First-principles data

Formula  Symmetry  Case  Method  Remark  Result
URhGa intermetallic  P-62m  Pb_Ga, 16.7% Pb substitution  TM  -  DOS near EF (about ±0.4 eV) 1.341 states/eV per atom; spin polarisation in the vicinity of the Fermi level 50.69 %; net μ_spin per cell 10.88 Bohr magnetons; largest single-site spin moment (m_max) 1.837 Bohr magnetons
CaCo2P2  -  (100) film, about 8 Å thick (on the ordered crystal's own axes), with Sr for the outermost Ca  hybrid DFT (HSE06)  -  DOS near EF (about ±0.2 eV) 0.465 states/eV per atom
AsSeCl  P6_3mc  ultrathin sheet, N = 2 layers  rVV10  doubtful  valence band maximum below the vacuum level 7.12 eV
GdGa2 intermetallic  P6/mmm  (11-20)-oriented surface, 6.3 Å thin film  hybrid DFT (HSE06)  -  DOS near EF (about ±0.2 eV) 0.602 states/eV per atom; spin polarisation in the vicinity of the Fermi level 20.51 %; largest single-site spin moment (m_max) 7.260 Bohr magnetons
Y2PtAs2  P63mc  -  DFT (PBEsol)  -  average volume per atom 21.3 Å^3/atom
Hf2Ta5NbC6  R3m  far pair  r2SCAN+SOC  doubtful: it includes the strain energy of another functional's geometry  energy of the pair relative to the two isolated defects -0.062 eV
LaGaTeS  Pm  -  PET-MAD-S 1.6+D3(BJ) (machine-learned potential)  -  compression modulus 47 GPa
AuRhO2  P63/mmc  -  MACE-MPA-0 (machine-learned potential)  -  formation energy from the elements -0.61 eV atom⁻¹
Zr5Ru4Ni intermetallic  P4/mmm  -  hybrid DFT (HSE06)  doubtful: it includes the strain energy of another functional's geometry  formation energy from the elements -0.75 eV atom⁻¹
lithium tin bromide (LiSnBr3)  Cmc2_1  -  rev-vdW-DF2  -  electron effective mass 0.84 m_e
beryllium zinc selenide (BeZn3Se4)  P-43m  S_Se, 1 out of 16  PET-OMat-S (machine-learned potential)  -  substitutional energy -0.23 eV
MgScPt intermetallic  -  (001)-oriented film, about 8 Å thick, orientation given in the ordered crystal's axes, with titanium in place of the outermost scandium  DFT (PBEsol)  -  DOS near EF (about ±0.2 eV) 0.913 states/eV per atom
PdSeO3  -  ultrathin sheet  vdW-DF-C09  -  EA 4.39 eV
cadmium arsenide (CdAs2)  I4_122  Mn_As, 1 out of 16  r2SCAN+rVV10  -  net μ_spin per cell 4 Bohr magnetons; largest single-site spin moment (m_max) 3.897 Bohr magnetons
lithium barium phosphide (LiBaP)  P-6m2  Vac_Li (q = 0), 54-atom supercell, elemental reference states  DFT (r2SCAN)  -  E_form 1.80 eV
LaNiCuGa intermetallic  R3m  (11-20)-oriented surface, 8.4 Å thin film  PET-OMat-S (machine-learned potential)  -  surface formation energy 1.12 J/m²